First-principles data

LAK predicts that AgAuIn2Sn2 (P-4m2) (remark: doubtful: it includes the strain energy of another functional's geometry) has a formation energy referenced to the F-43m phases of AgInSn and AuInSn of 3.030 meV/atom.